- aqueous conversion of [Hg(C2H3N3)2(H2O)3]²⁺ (square pyramidal, singlet, ligand bound by 2 ring N, protonated at ring N ×2) to [Hg(C2H3N3)2(H2O)2]²⁺ (seesaw, singlet, ligand bound by 2 ring N, protonated at ring N ×2), balanced by liquid water; ligand, in any protonation state: 1,2,4-triazole: ωB97M-V/SMD//B3LYP-D4 with 12 explicit outer waters and a learned potential's vibrations (remark: not checked against measurements; unsure by about 10 kJ/mol) standard free energy change ΔG° at 25 °C 6.0 kJ mol⁻¹